DFT results

| Compound | System | Functional | Isotropic ¹³C hyperfine coupling a [MHz] | Axial ¹³C hyperfine coupling b (A∥ = a + 2b) [MHz] | Net spin on the atom (in its Voronoi cell) [electrons] | Net s spin on the atom (in its PAW sphere) [electrons] | Net p spin on the atom (in its PAW sphere) [electrons] |
|---|---|---|---|---|---|---|---|
| 4H-SiC | Zn atom occupying a Si lattice site (ZnSi), 4H polytype, charge 0, spin 1, on the hexagonal site of Si, about Cs symmetry, nucleus: C with 3 Si at 1.85 to 1.87 Å and 1 Zn at 2.12 Å, with the most spin | HSE | 21.3 | 20.2 | 0.441 | 0.014 | 0.237 |